DFT results

compound; space group; case; functional; remark; result
HfO2 in the tetragonal P42/nmc structure with Gd replacing 12.5% of the cations, charge-balanced by vacancies on 3.12% of the O sites; -; zero pressure, one Hf28Gd4O62 SQS; LDA; "not checked against measurements; the tetragonal cell is distorted, and is tetragonal only on average; 4f levels left out"; computed VBM–CBM gap (counting any defect levels) 4.27 eV
perovskite phase of CaTiO3; -; (110) film clamped to the lattice of SrRuO3, space group Pna21; HSE06 on r2SCAN+rVV10 geometries; not checked against measurements; computed VBM–CBM gap 4.18 eV
polar o-phase of ZrO2 (Pca2₁); -; (111) thin film under +1% biaxial strain; LDA; not checked against measurements; computed VBM–CBM gap 3.87 eV
Pca2₁ Hf0.5Zr0.5O2 with 3.12% Mg on cation sites, compensated by vacancies on 1.56% of O sites; -; (001) film, biaxial strain ε = -2%, one quasi-random cation arrangement in a Zr16Hf15MgO63 cell; HSE06 on r2SCAN+rVV10 geometries; not checked against measurements; computed VBM–CBM gap (counting any defect levels) 5.31 eV
wurtzite AlN with Gd on 41.7% of the cation sites; -; stress-free, one quasi-random Al28Gd20N48 cell, lowest unconstrained path found for polarization reversal in 48 formula units; HSE06 on r2SCAN+rVV10 geometries; 4f levels left out; computed VBM–CBM gap (at the transition state) 2.91 eV
monoclinic (P21/c) HfO2 with Mo on 12.5% of the cation sites and compensating vacancies on 6.25% of the cation sites; -; stress-free, one quasi-random Hf26Mo4O64 cell; HSE06 on r2SCAN+rVV10 geometries; not checked against measurements; computed VBM–CBM gap (counting any defect levels) 2.90 eV
perovskite phase of LaLuO3; -; film orientation: (001), biaxial strain: +2%, SG: P21/m; HSE06 on r2SCAN+rVV10 geometries; "not checked against measurements; 4f levels left out"; computed VBM–CBM gap 6.54 eV
wurtzite-type Al0.75Sc0.25N containing Hf at 6.25% of cation sites and charge-balancing cation vacancies at 2.08% of cation sites; -; zero external stress, single Al32Sc12Hf3N48 SQS cell, concerted ferroelectric switching via layered hexagonal geometry; HSE06 on r2SCAN+rVV10 geometries; -; computed VBM–CBM gap (at the transition state) 3.02 eV
ZrO2:Sn (Pca2₁, Sn on 25% of cation sites); -; zero stress, single Zr24Sn8O64 SQS, homogeneous polarization switching via Pbcm, O ions crossing the cation planes; HSE06 on r2SCAN+rVV10 geometries; -; computed VBM–CBM gap (at the transition state) 4.63 eV
PdF4; Fdd2; -; RPBE//rev-vdW-DF2; on a k-mesh that can miss the band edges; computed VBM–CBM gap 0.85 eV
Pca2₁ ZrO2 with 3.12% Mg on cation sites, compensated by vacancies on 1.56% of O sites; -; (001) film, biaxial strain ε = 0%, one quasi-random cation arrangement in a Zr31MgO63 cell; HSE06 on r2SCAN+rVV10 geometries; not checked against measurements; computed VBM–CBM gap (counting any defect levels) 5.14 eV
tetragonal (P42/nmc) HfO2 with Ce on 12.5% of the cation sites; -; clamped to the polar phase's (111) plane at 0% biaxial strain, in its own lowest orientation, one quasi-random Hf28Ce4O64 cell; HSE06 on r2SCAN+rVV10 geometries; "not checked against measurements; the tetragonal cell is distorted, and is tetragonal only on average"; computed VBM–CBM gap (counting any defect levels) 3.82 eV
perovskite SrTiO3 with 1 Sc for Ti and 1 Ta for Ti in 4 formula units; -; lowest arrangement found, stress-free, space group P1; HSE06 on r2SCAN+rVV10 geometries; "not checked against measurements; its symmetry isn't settled"; computed VBM–CBM gap 3.80 eV
ZB AlN containing 25% boron (cation basis); -; zero pressure, one Al36B12N48 SQS; HSE06 on r2SCAN+rVV10 geometries; this method missed its lab check; computed VBM–CBM gap (counting any defect levels) 4.32 eV
anatase TiO2 with 3 Ti replaced by Ge in a supercell of 8 formula units; -; one special quasirandom structure, stress-free, space group P2; DD-PBE0 on r2SCAN+rVV10 geometries; not checked against measurements; computed VBM–CBM gap 4.01 eV
polar orthorhombic (Pca21) HfO2 with Gd on 3.12% of the cation sites and F on 1.56% of the anion sites; -; zero pressure, one Hf31GdO63F SQS; r2SCAN; "not checked against measurements; 4f levels left out"; computed VBM–CBM gap (counting any defect levels) 4.95 eV